Compound & Space group & System & Theory & Result \\
\hline
ordered PtGe$_{0.25}$Si$_{0.75}$ & Pm, No. 6 & - & rSCAN & density of states within about 0.2 eV of the Fermi level 0.229 states/eV per atom \\
Sr$_{2}$ZrRuO$_{6}$ & I4/m, No. 87 & ε$_{biax}$ = +3% in the (001) plane & r²SCAN & density of states within about 0.2 eV of the Fermi level 0.249 states/eV per atom; spin polarisation near the Fermi level -100 %; largest spin moment on one atom 1.471 μB; energy relative to the unstrained cell 21.29 meV/atom; mean in-plane stress, positive in tension 8.242 GPa \\
Ta2Nb2MoC5 & R-3m & - & AM05 & density of states within about 0.2 eV of the Fermi level 0.397 states/eV per atom \\
PdNiGe$_{2}$ & Pmn2$_{1}$, No. 31 & - & BLYP & density of states within about 0.2 eV of the Fermi level 0.310 states/eV per atom \\
ZrHfCN & R3m & on the lattice of TiHfCN & MS2 & density of states within about 0.2 eV of the Fermi level 0.205 states/eV per atom; mean Fermi velocity 9.552 10⁵ m/s \\
Si$_{2}$CGe & P3m1, No. 156 & - & r²SCAN & density of states within about 0.2 eV of the Fermi level 0.122 states/eV per atom \\
tetragonal NbRu & - & -0.5% [110] uniaxial strain & PBE & density of states within about 0.2 eV of the Fermi level 1.159 states/eV per atom; mean Fermi velocity 4.669 10⁵ m/s; energy relative to the unstrained cell 0.217 meV/atom; uniaxial stress, positive in tension -0.782 GPa \\
Cu$_{3}$Hg$_{3}$P$_{4}$ & P$\bar{4}$3m, No. 215 & - & PBE & density of states within about 0.2 eV of the Fermi level 0.637 states/eV per atom \\